| Compound | System | Theory | Remark | Result |
|---|---|---|---|---|
| bare Ru(0001) | C atom (bonded to O and 2 C, and to Ru of the surface; one of 2 alike) of intact adsorbed acetylacetone (enol), coverage 0.99 per nm² | r2SCAN+rVV10 | - | interatomic distance between bonded C and O atoms 1.41 Å; minimum C–C bond length 1.43 Å; maximum bond distance r$_{max}$(C–C) 1.50 Å; distance from adsorbate C to the bonded surface Ru atom 2.26 Å; z − z(top heavy atom of the adsorbate-free surface) 2.1 Å |
| Ir(111) with a quarter monolayer of O adsorbed at fcc hollows in a (2×2) pattern | C atom (bonded to O, and to Ir of the surface) of intact adsorbed CO, adsorbed at a surface density of 0.98 × 10¹⁴ per cm² | r2SCAN+rVV10 | - | interatomic distance between bonded C and O atoms 1.14 Å; distance from adsorbate C to the bonded surface Ir atom 1.84 Å; z − z(top heavy atom of the adsorbate-free surface) 0.8 Å |
| α-cristobalite SiO$_{2}$(101) with 4.9 Q³ silanols/nm² | C atom (in CHNO; bonded to O and N, and to O of the surface) of reacted HNCO (turned into CH2NO2 (with OH from the slab, on Si)), adsorbed at a surface density of 0.61 × 10¹⁴ per cm² | r2SCAN+rVV10 | other products may be lower | interatomic distance between bonded C and O atoms 1.23 Å; interatomic distance between bonded C and N atoms 1.36 Å; distance from adsorbate C to the bonded surface O atom 1.33 Å; z − z(top heavy atom of the adsorbate-free surface) 0.6 Å |
| Mo(110)-(2×1) with 0.5 ML of O in threefold hollow sites | C atom (in C5H7O2; bonded to O and 2 C; one of 2 alike) of reacted acetylacetone (enol) (split into C5H7O2 (on Mo) and H (on Mo)), adsorbed at a surface density of 0.89 × 10¹⁴ per cm² | r2SCAN+rVV10 | other products may be lower | interatomic distance between bonded C and O atoms 1.31 Å; minimum C–C bond length 1.39 Å; maximum bond distance r$_{max}$(C–C) 1.48 Å; z − z(top heavy atom of the adsorbate-free surface) 1.8 Å |
| InGaZnO$_{4}$ (amorphous, 6.9 surface OH per nm²) | C atom (in CO; bonded to O, and to O and In of the surface) of reacted CO (turned into CHO2 (with OH from the slab, on In and Zn)), adsorbed at a surface density of 0.86 × 10¹⁴ per cm² | r2SCAN+rVV10 | one small patch, and a learned potential made the glass; the surface is metastable, as it has a lower form; other products may be lower | interatomic distance between bonded C and O atoms 1.22 Å; distance from adsorbate C to the bonded surface O atom 1.35 Å; distance from adsorbate C to the bonded surface In atom 2.24 Å; z − z(top heavy atom of the adsorbate-free surface) 0.1 Å |
| m-HfO$_{2}$ | C-Sr pair (C$_\text{O}$–Sr$_\text{Hf}$), defect charge -2, O site with CN = 3, C1 point symmetry | RPBE at r2SCAN's lattice | - | carbon–oxygen bond distance in the defect center 1.635 Å |
| Si$_{3}$N$_{4}$(0001) (β phase, NH$_{2}$: 6.0 nm⁻², NH: 6.0 nm⁻²) | C atom (in C6O6W; bonded to O and W; one of 5 alike) of reacted W(CO)6 (turned into C6H2NO6W (with NH2 from the slab, on Si)), adsorbed at a surface density of 0.67 × 10¹⁴ per cm² | r2SCAN+rVV10 | other products may be lower | interatomic distance between bonded C and O atoms 1.15 Å; interatomic distance between bonded C and W atoms 2.04 Å; z − z(top heavy atom of the adsorbate-free surface) 3.8 Å |
| gaseous 1-methoxy-2-methyl-2-propanol (Hmmp) | C atom (bonded to O and 3 C), in the isolated-molecule limit | r2SCAN+rVV10 | - | interatomic distance between bonded C and O atoms 1.43 Å; minimum C–C bond length 1.52 Å; maximum bond distance r$_{max}$(C–C) 1.53 Å |
| bare MgO(100) | C atom (in C5H7O2; bonded to O and 2 C; one of 2 alike) of reacted acetylacetone (enol) (split into C5H7O2 (on Mg) and H (on O)), coverage 0.71 per nm² | r2SCAN+rVV10 | other products may be lower | interatomic distance between bonded C and O atoms 1.26 Å; minimum C–C bond length 1.40 Å; maximum bond distance r$_{max}$(C–C) 1.51 Å; z − z(top heavy atom of the adsorbate-free surface) 3.1 Å |
| clean (110)-oriented RuAl surface | C atom (bonded to O and Co, and to 2 Ru and Al of the surface; one of 2 alike) of intact adsorbed Co(CO)3(NO), adsorbed at a surface density of 1.00 × 10¹⁴ per cm² | r2SCAN+rVV10 | at best metastable, as a reacted form is lower | interatomic distance between bonded C and O atoms 1.23 Å; interatomic distance between bonded C and Co atoms 1.92 Å; distance from C to the nearest surface Ru atom 2.11 Å; maximum C–Ru bond distance to the substrate 2.23 Å; distance from adsorbate C to the bonded surface Al atom 2.24 Å; z − z(top heavy atom of the adsorbate-free surface) 1.6 Å |
| bare Si(100), with buckled dimers (p(2×2)) | C atom (in CO; bonded to O, and to Si of the surface) of reacted Mo(CO)6 (split into C5MoO5 (on Si) and CO (on Si)), coverage 0.85 per nm² | r2SCAN+rVV10 | other products may be lower | interatomic distance between bonded C and O atoms 1.14 Å; distance from adsorbate C to the bonded surface Si atom 1.85 Å; z − z(top heavy atom of the adsorbate-free surface) 1.0 Å |
| bare AlN(10-10) | C atom (bonded to O, and to Al of the surface) of intact adsorbed CO, coverage 1.08 per nm² | r2SCAN+rVV10 | - | interatomic distance between bonded C and O atoms 1.13 Å; distance from adsorbate C to the bonded surface Al atom 2.15 Å; z − z(top heavy atom of the adsorbate-free surface) 1.7 Å |